compound & symmetry & method & result \\
\hline
La2HfN2Te2 & I4/mmm & r2SCAN+rVV10 & E$_{hull}$ (compound itself excluded from the hull) 63 meV/atom \\
MnPtO4 & I41md & r2SCAN+U & E$_{hull}$ (compound itself excluded from the hull) 20 meV/atom \\
monoclinic Nb$_{2}$Br$_{7}$F$_{3}$ & C2 & r2SCAN+rVV10 & E$_{hull}$ (compound itself excluded from the hull) 12 meV/atom \\
La4Cr3Ru3O18 & P-3 & r2SCAN & E$_{hull}$ (compound itself excluded from the hull) 56 meV/atom \\
rhombohedral La$_{2}$CuFeO$_{6}$ & R-3 & r2SCAN+U & E$_{hull}$ (compound itself excluded from the hull) -6 meV/atom \\
orthorhombic Fe$_{3}$Rh$_{7}$ & Cmmm & r2SCAN & E$_{hull}$ (compound itself excluded from the hull) 45 meV/atom; DOS(E$_{F}$) 0.91 per eV per atom \\
monoclinic LaSeBr & P2$_{1}$/c & r2SCAN+rVV10 & E$_{hull}$ (compound itself excluded from the hull) 17 meV/atom \\
monoclinic BaCoMnOS$_{2}$ & P2$_{1}$/m & r2SCAN & E$_{hull}$ (compound itself excluded from the hull) 12 meV/atom \\